When Ag2CuF4 (Cmce) is calculated with DFT (r2SCAN), the calculated band gap is 0.88 eV.